Calculated properties

formula; system; functional; remark; site-projected s spin magnetisation (PAW sphere) [electrons]; p-projected spin density integrated over the atomic PAW sphere [electrons]; d contribution to the atomic spin moment inside the PAW sphere [electrons]
reduced-density amorphous InGaZnO4 (ρ = 5.53 g cm⁻³); "Ga atom (neighbours O at 1.79, 1.85, 1.85 and 1.91 Å; nearest metal Ga at 3.13 Å; 4.39 Å from the defect) at an O vacancy (charge +1; the missing O was bonded to 1 In and 2 Ga; nearest metals Ga at 1.7 Å, In at 1.8 Å, Ga at 2.5 Å, Zn at 3.4 Å and In at 3.4 Å)"; LAK on r²SCAN geometries; "a learned potential made the glass; this form is never the stable one in HSE06"; 0.003; 0.003; 0.002